Within spin-polarised G₀W₀@HSE06 (with r2SCAN+U's spin-orbit coupling added), Ga1 Mo1 O4 Zn1 in R3m (start: HSE06) is found to have a band gap by G0W0 from HSE06 with spin-orbit coupling of 2.56 eV, a splitting of the conduction edge between the spins by G0W0 from HSE06 with spin-orbit coupling of 0.00 eV and a margin from the conduction edge up to the lowest empty d level by G0W0 from HSE06 with spin-orbit coupling of 1.79 eV.